Simulation summary

Task: estimate the DFT-HSE06 result for Hg2SnS2Te (I4/mmm).
Answer: calculated band gap 0.00 eV

Task: estimate the PET-OMat-S (machine-learned potential) result for ZnPb₃SSe₃ (Amm2) (at 1.5 GPa).
Answer: average volume per atom 27.6 Å³ per atom